| Formula | Symmetry | Case | experimental value | Theory | Remark | Result |
|---|---|---|---|---|---|---|
| AuIn<sub>2</sub>Sn<sub>2</sub>Sb (11-20) surface | R-3m | t<sub>film</sub> = 8.1 Å | - | HSE | doubtful: it includes the strain energy of another functional's geometry | γ<sub>surf</sub> 0.38 J/m2 |
| α-quartz SiO<sub>2</sub> | - | Be atom occupying a Si lattice site (Be<sub>Si</sub>), sublattice concentration 1/9 | undoped SiO2 (hexagonal, P3121): band gap = 8.9 eV (direct) | GGA-PBEsol | - | calculated width of the largest electronic gap close to E<sub>F</sub> 4.989 eV; calculated energy of the lowest unoccupied state relative to the highest occupied state 0.217 eV |